First-principles data

* ScZr₃O (space group Pm3̄m, No. 221), Bi replacing Sc, 1 in 8: r2SCAN-L density of states within about 0.4 eV of the Fermi energy 0.973 states/eV per atom
* La2PTe (space group R3m), (11-20) surface, 8.5 Å film: r2SCAN+SOC (remark: doubtful: it includes the strain energy of another functional's geometry) surface energy per unit area 0.97 J/m2
* Hf₂Pt₂GaBi (space group I4̄2d, No. 122), (110) facet, 8.9 Å film: LDA (remark: doubtful: it includes the strain energy of another functional's geometry) surface energy per unit area 1.81 J/m2
* chalcopyrite MgGeAs₂, Cl replacing As, 1 in 16: PBEsol (remark: doubtful: the moment doesn't fit the electron count, so bands are partly filled on this k-mesh) theoretical width of the largest electronic gap close to EF 0.220 eV, theoretical energy gap between occupied and unoccupied states 0.000 eV
* Sr2MgPd3Ge4 (space group P-4m2), neutral Ge vacancy (site 1 of 3), 30-atom cell, from the pure elements: BEEF-vdW (remark: doubtful: it includes the strain energy of another functional's geometry) defect formation enthalpy ΔHf 0.63 eV
* Ca2Ir3PdGe4 (space group P-4m2), neutral Ge interstitial, 30-atom cell, from the pure elements: HSE06 (remark: doubtful: it includes the strain energy of another functional's geometry) defect formation enthalpy ΔHf 2.02 eV
* MnFeS₂ (space group P4̄m2, No. 115), 2D sheet, 1 layer: LDA total magnetic moment per atom 0.29 μ_B/atom
* plattnerite (PbO₂), Mg replacing Pb, 25% Mg: r2SCAN total magnetization of the cell 2 Bohr magnetons, highest spin moment of any atom 0.372 Bohr magnetons
* BaCuSn (space group C2/m, No. 12): rMS-RPBEl (remark: doubtful: it includes the strain energy of another functional's geometry) ΔEf -0.43 eV per atom
* Zr₂Rh₂Au (space group P4/mbm, No. 127), (100) facet, 7.3 Å film: HISS theoretical bandgap 0.00 eV
* Pb₂Hg₂SeS₃ (space group P3m1, No. 156): r2SCAN volume per atom 27.7 Å³/atom
* Cs₂Sr₂PAs (space group P4mm, No. 99), neutral Cs vacancy (next to 1 P), 24-atom cell, from the pure elements: PBEsol defect formation enthalpy ΔHf 1.92 eV
* NiSe (space group R3̄m, No. 166), 2D sheet, 1 layer: LDA WF 4.69 eV
* MgH₆Cu₃O₆Cl₂ (space group P3̄m1, No. 164), neutral O vacancy, 36-atom cell: PBE0-1/3 theoretical energy gap between occupied and unoccupied states 3.167 eV, total magnetization of the cell 4 Bohr magnetons, highest spin moment of any atom 0.787 Bohr magnetons
* Sb2H8IBr (space group P4mm): rev-vdW-DF2 harmonic mean of the directional hole effective masses 0.573 m_0, modulus of rigidity (Hill average) 8.93 GPa, aggregate Young's modulus Y (VRH) 22.89 GPa, maximum zone-centre vibrational frequency of the computational cell 1909 cm-1, enthalpy of mixing ΔH_mix from the P4/nmm end members SbH₄Br and SbH₄I 4.855 meV atom⁻¹, νH 0.281
* GeCr₂VSe₆ (space group R3, No. 146), Al replacing Ge, 1 in 4: HISS (remark: doubtful: the cells may be in different spin or electronic states, so their differences needn't come from the stated change) total magnetization of the cell 31 Bohr magnetons, highest spin moment of any atom 3.193 Bohr magnetons
* Tl₄Br₃At (space group Cmmm, No. 65), Hg replacing Tl (next to 2 At and 4 Br), 1 in 16: r2SCAN total magnetization of the cell 1 Bohr magnetons, highest spin moment of any atom 0.387 Bohr magnetons
* ordered Sc₀.₅In₀.₅N (space group Pmc2₁, No. 26), neutral native Sc interstitial, 32-atom cell, from the pure elements: HSE06 (remark: doubtful: it includes the strain energy of another functional's geometry) defect formation enthalpy ΔHf 2.30 eV
* Mg₂FeGa₃ (space group Cmcm, No. 63), (110) facet, 9.0 Å film: optPBE-vdW total magnetic moment per atom 0.27 μ_B/atom
* MgZrIrIn (space group F4̄3m, No. 216), Cd replacing In, 1 in 8: HSE06 theoretical energy gap between occupied and unoccupied states 0.000 eV
* Zn₃SSe₂ (space group Cm, No. 8), neutral S-on-Se antisite (site 3 of 4), 36-atom cell: DD-r2SCANH theoretical width of the largest electronic gap close to EF 3.070 eV, theoretical energy gap between occupied and unoccupied states 3.070 eV
* SnGe₄S₄Te (space group R3m, No. 160), (112̄0) facet, 7.8 Å film: HSE06 (remark: doubtful: it includes the strain energy of another functional's geometry) surface energy per unit area 0.00 J/m2
* tetragonal ZrOS (space group P4/nmm): HSE06+D3 theoretical bandgap 1.58 eV
* Cs3KS2 (space group P-4m2), Bi substituting for S, 1 in 8: HSE06 (remark: doubtful) highest spin moment of any atom 0.631 Bohr magnetons